DFT results

Crystal	Space group	System	Functional	Remark	Result
ZnInF6	R-3, No. 148	-	DFT-r2SCAN	-	cell volume per atom 13.4 A^3/atom
Zr6AlO	R-3, No. 148	-	DFT-PBEsol	-	cell volume per atom 19.2 A^3/atom
CaMg5Zn2	Immm, No. 71	-	DFT (LDA)	-	cell volume per atom 20.7 A^3/atom
K2CuP	Cmcm, No. 63	neutral Cu_P, 32-atom cell, from the pure elements	DFT-r2SCAN	-	defect formation enthalpy ΔHf 4.07 eV
AgFeZr2F11	C2/m	Hf substituting for Zr, 1 in 4	mBEEF	doubtful: it includes the strain energy of another functional's geometry	substitution energy E_sub -0.17 eV
Y2MnIr4Si3	P-4m2, No. 115	-	DFT-r2SCAN	not the ground state	lattice constant a 4.064 Å; cell length c 10.18 Å
Al2NP	R3m, No. 160	O_N, 1 in 7	rev-vdW-DF2	-	calculated HOMO-LUMO gap 0.000 eV
Al4In2N5As	P1, No. 1	-	DFT-r2SCAN	-	E_mix (ref. In6N5As and Al6N5As, both P31m) 22.15 meV atom⁻¹